r²SCAN+rVV10 predicts that the band of the bend of CH bonded to two C and Hf (mixed with the Si-O stretch of OH bonded to Si; the 4th highest in wavenumber of 5 such; 5 modes per cell) at the reacting site after the step O-Hf(C5H5)2Cl* + H2O → O-Hf(C5H5)2(OH)* + HCl (earlier: HfCp2Cl2 binds at O-H and loses Cl as HCl) on hydroxylated α-cristobalite SiO2(101) (single silanols, 4.9 OH/nm²) (in-plane cell area of 1.6 nm²) (remark: such values missed their lab check in r2SCAN+rVV10; the product may have lower forms) has a harmonic freq. (intensity-weighted avg.) of 943 1/cm and a harmonic wavenumber with deuterium substituted for hydrogen of 754 1/cm.
r²SCAN on HSE06 geometries predicts that the nitrogen-tantalum pair (N_O–Ta_Hf) in monoclinic hafnium oxide (P21/c) (charge -1, spin 1/2, on the O site with 4 Hf at a mean 2.20 Å, about C1 symmetry, nucleus: Hf with 7 O at 2.05 to 2.24 Å, 3.44 Å from the atom with the most spin) (remark: hardly checked against measurements for such a metal; the isotropic part lacks core polarization) has an isotropic hyperfine coupling constant of ¹⁷⁷Hf of 19.0 MHz and a ¹⁷⁷Hf anisotropic hyperfine parameter b (A∥ = a + 2b) of -0.43 MHz.
RPBE + harmonic transition-state theory on rescaled r²SCAN geometries and vibrations predicts that diffusion of interstitial boron in palladium silicide (P-62m) (near-isotropic diffusion, value for the slowest direction) (remark: not checked against measurements) has a log10 of the diffusion coefficient in m²/s at 100 °C of -21.1, a log10 of the diffusion coefficient in m²/s at 400 °C of -14.5, a log10 of the diffusion coefficient in m²/s at 800 °C of -11.5, an activation energy for diffusion from the Arrhenius slope at 400 °C of 1.08 eV and a log10 of the diffusion pre-exponential factor D0 (m²/s) at 400 °C of -6.4.
r²SCAN on HSE06 geometries predicts that the titanium-yttrium pair (Ti_Hf–Y_Hf) in HZO (Pc) (polar orthorhombic phase, Hf and Zr in alternate (001) planes, charge 0, spin 1/2, about C1 symmetry, nucleus: Zr with 7 O at 2.03 to 2.29 Å, 2.27 Å from the atom with the most spin) (remark: hardly checked against measurements for such a metal; a lower, rearranged state exists; the isotropic part is numerically unsure by about 3 MHz; the isotropic part lacks core polarization; in a test radical the isotropic part was over 25% off the all-electron value) has an a_iso(⁹¹Zr) of 4.85 MHz.
r²SCAN+rVV10 gives MoF6 adsorbed on bare Ta(110) (coverage 0.81 per nm², intact) (remark: partly dissociated, with a bond stretched by over 18%; at best metastable, as a reacted form is lower in r2SCAN+rVV10) an adsorption-induced deformation energy of the surface of 0.38 eV, a deformation energy of the adsorbate of 3.78 eV, an interaction term of the adsorption energy, with adsorbate and surface in their deformed geometries of -8.44 eV and a dispersion component of the adsorption energy from the nonlocal correlation functional of -0.38 eV.
PBEsol gives a single Cu adatom on Al(111) with 0.25 ML Mn substituted into the top layer (remark: not checked against measurements; the adatom is metastable, as it's lower once it enters or rearranges the surface; the adatom is partly embedded, or the surface buckles under it; the added element's arrangement is assumed) an adatom migration barrier for hopping in the most favourable direction of 1.085 eV.
r²SCAN+rVV10 predicts that a W vacancy near the interface of amorphous HfO2 on monolayer WS2 (depth 3.1 Å in the WS2 monolayer from interface 2, 6 S neighbours) (remark: one site in one model; a metastable level in HSE06; not converged with the cell's size; the same calculation in HSE06 missed its lab check) has a trap energy above the valence band of 1L WS2, +2/0 transition of 0.34 eV.
harmonic transition-state theory on rev-vdW-DF2 gives the N2H4* → 2 NH2* step on Ir(111) bearing an adlayer of 2.9 PF3/nm² (in-plane cell area 1.03 nm²) (remark: this method missed its lab check on clean surfaces' barriers; the barrier may be too low, as DFT didn't follow the whole path; any barrier to entering the layer is left out) a log10 of the reactive sticking probability at 300 °C, assuming no blocking by the layer of 0.0.
LAK on r²SCAN geometries predicts that an O atom (bonded to 2 In and 1 Ga; 2.58 Å from the defect) at an O vacancy with one H 2.1 Å away (charge -1; as H on metal; the missing O was bonded to 1 In and 2 Ga; the metals nearest to the vacant site are Ga at 1.4 Å, In at 1.7 Å, Ga at 2.5 Å, Ga at 3.4 Å and Ga at 3.4 Å) in indium gallium oxide (amorphous, 1 In per 1 Ga) (remark: such values missed their lab check; a learned potential made the glass; the structure isn't a minimum in HSE06; metals trap two of the electrons, and in HSE06 such forms are almost never as stable as charge +1) has a ¹⁷O quadrupolar coupling constant C_Q of 4.17 MHz.
r²SCAN+rVV10 on rev-vdW-DF2 geometries predicts that an ordered monolayer of the thiol C12H26S (R-SH → RS* + ½ H2, R = dodecyl) on bare Ru(10-10) surface (Γ = 4.36 molecules nm⁻², 1/cell) (remark: not checked against measurements) has a ΔE_rxn per molecule (vs uncoated surface + gas, negative if favourable) of -3.49 eV and a substrate work function before coating of 4.83 eV.
r²SCAN+rVV10 predicts that a ferroelectric o-phase (Pca21) Hf0.5Zr0.5O2 (111) layer between two grounded Ru (0001) contacts (film 6 cation planes thick, ordered alloying, hcp Ru at the film's in-plane lattice constant, sharp monodomain, cubic fluorite reference for P, Mo monolayer substituting the top electrode's film-side first plane, polarization pointing from the top interface toward the bottom) (remark: not checked against measurements) has a fraction of the bulk out-of-plane polarization retained at the center of the film of 128 %.
r2SCAN gives vacancy-mediated migration of platinum in tantalum nitride (P-6m2) (substituting for N, as a complex with a vacant N site) (remark: not checked against measurements; an upper bound; activation energies built on it missed their lab check) an in-plane migration barrier, (001) plane of 4.47 eV, an upper limit on the migration energy for diffusion in all three dimensions of 4.53 eV and a highest saddle-point energy for solute jumps, relative to the most stable solute–vacancy pair of 1.18 eV.